First-principles data

| formula | symmetry | method | result |
|---|---|---|---|
| AsTeTi | Immm | revTPSS | bulk modulus 90 GPa |
| C3NTi4 (01-18) surface | R-3m | DFT (r2SCAN) | work function 3.88 eV |